DFT results

Rh(C2H4)(acac) adsorbed on Rh(100), acac: acetylacetonate | rev-vdW-DF2 | shortest Rh(adsorbate)–Rh(surface) bond length 2.52 Å | closest C(ads)–Rh(surf) contact 2.17 Å | closest O(ads)–Rh(surf) contact 2.01 Å | d_max(Rh-C) within the adsorbate 2.15 Å | maximum C-C bond length within the adsorbate 1.52 Å | d(Rh–O) in the adsorbate 2.22 Å